DFT results

## β-Si3N4(0001) with NH2 and NH coverages of 6.0 and 6.0 nm⁻², band of the rock of NH2 bonded to Si (the lower in wavenumber of 2 such; 2 modes per cell) at the reacting site after the step N-H* + MoCl5 → N-MoCl4* + HCl, 1.5 nm² cell
r²SCAN+rVV10 results
remark: such values missed their lab check in r2SCAN+rVV10; other bonds also changed, which the equation doesn't show; the product may have lower forms
harmonic frequency ω of the deuterated analog (D for H): 678 cm-1